Calculated properties

AlGaP2O8 (space group C2)
functional: r2SCAN meta-GGA
lowest optical phonon at the zone centre (negative if imaginary): 57.26 cm⁻¹

Sr5ZnO6 (space group C2/m)
functional: GGA-PBEsol
lowest optical phonon at the zone centre (negative if imaginary): -112.9 cm⁻¹
mean electronic relative permittivity: 4.160
long-wavelength refractive index (mean over directions): 2.039